crystal	system	functional	remark	result
elementary step *Co(tmeda)Cl2 + *Al(CH3)2 → *Co(tmeda)Cl + *Al(CH3)2Cl on CoAl(110) (Al/Co-terminated)	tmeda: tetramethylethylenediamine	harmonic transition-state theory on RPBE//rev-vdW-DF2	may include the slab's own magnetism; only an estimate, as no saddle converged	lg(kf/s⁻¹) at 200 °C, site-normalised, unit coverages 5.2; lg(kf/s⁻¹) at 300 °C, site-normalised, unit coverages 6.1; lg(kf/s⁻¹) at 400 °C, site-normalised, unit coverages 6.8
Cl-transfer step from adsorbed SiCl(CH3)3 to the Mo(110) surface, SiCl(CH3)3* → Si(CH3)3* + Cl*	-	harmonic transition-state theory on r2SCAN+rVV10//rev-vdW-DF2	the same calculation in rev-vdW-DF2 missed its lab check on barriers	log10 of the forward rate constant in s⁻¹ at 200 °C 8.1; log10 of the forward rate constant in s⁻¹ at 300 °C 8.8; log10 of the forward rate constant in s⁻¹ at 400 °C 9.3; lg(k_rev/s⁻¹) at 300 °C, site-normalised, unit coverages -5.7; base-10 logarithm of the reactive sticking coefficient at 300 °C -0.6
the reaction Zn(C2H5)F* → ZnF* + C2H5* on Ir(111)	-	harmonic transition-state theory on RPBE//rev-vdW-DF2	-	log10 of the forward rate constant in s⁻¹ at 200 °C 6.0; log10 of the forward rate constant in s⁻¹ at 300 °C 7.0; log10 of the forward rate constant in s⁻¹ at 400 °C 7.8; lg(k_rev/s⁻¹) at 300 °C, site-normalised, unit coverages 1.0; base-10 logarithm of the reactive sticking coefficient at 300 °C -5.8
Al(CH3)2Cl + TaCl5 → Al(CH3)2Cl2 + TaCl4 reaction with all species adsorbed on Al-terminated Al3Ta(110)	-	harmonic transition-state theory on optB88-vdW//rev-vdW-DF2	the same calculation in rev-vdW-DF2 missed its lab check on barriers; further bonds break past the saddle	lg(kf/s⁻¹) at 200 °C, site-normalised, unit coverages 7.7; lg(kf/s⁻¹) at 300 °C, site-normalised, unit coverages 8.7; lg(kf/s⁻¹) at 400 °C, site-normalised, unit coverages 9.3
the reaction Mo(N(CH3)2)2* → Mo(N(CH3)2)* + N(CH3)2* on Mo/N-terminated β-Mo2N(001)	-	harmonic transition-state theory on RPBE//rev-vdW-DF2	the saddle has no imaginary mode on a rigid slab; an earlier saddle may be higher	log10 of the forward rate constant in s⁻¹ at 200 °C -0.5; log10 of the forward rate constant in s⁻¹ at 300 °C 1.9; log10 of the forward rate constant in s⁻¹ at 400 °C 3.5; lg(k_rev/s⁻¹) at 300 °C, site-normalised, unit coverages 9.3
the reaction Al(CH3CH(CH2)CH3)2(N(CH3)2)* → Al(CH3CH(CH2)CH3)(N(CH3)2)* + CH3CH(CH2)CH3* on Al/Sc-terminated Al3Sc(111)	-	harmonic transition-state theory on r2SCAN+rVV10//rev-vdW-DF2	the same calculation in rev-vdW-DF2 missed its lab check on barriers	log10 of the forward rate constant in s⁻¹ at 200 °C 7.2; log10 of the forward rate constant in s⁻¹ at 300 °C 8.2; log10 of the forward rate constant in s⁻¹ at 400 °C 8.9; lg(k_rev/s⁻¹) at 300 °C, site-normalised, unit coverages 5.6; base-10 logarithm of the reactive sticking coefficient at 300 °C 0.0
CH2NH(ads) → CH2N(ads) + H(ads) on IrAl(110) with mixed Al/Ir termination	-	harmonic transition-state theory on optB88-vdW//rev-vdW-DF2	the same calculation in rev-vdW-DF2 missed its lab check on barriers	log10 of the forward rate constant in s⁻¹ at 200 °C 2.7; log10 of the forward rate constant in s⁻¹ at 300 °C 4.6; log10 of the forward rate constant in s⁻¹ at 400 °C 5.9; lg(k_rev/s⁻¹) at 300 °C, site-normalised, unit coverages 0.1; base-10 logarithm of the reactive sticking coefficient at 300 °C -0.4
cyclo[CH2CH2CH2CH2CHCH]* + * → cyclo[CH2CH2CH2CHCHCH]* + H* over Ru(10-15)	-	harmonic transition-state theory on RPBE//rev-vdW-DF2	-	log10 of the forward rate constant in s⁻¹ at 200 °C 12.8; log10 of the forward rate constant in s⁻¹ at 300 °C 12.8; log10 of the forward rate constant in s⁻¹ at 400 °C 12.9; lg(k_rev/s⁻¹) at 300 °C, site-normalised, unit coverages 7.8; base-10 logarithm of the reactive sticking coefficient at 300 °C 0.0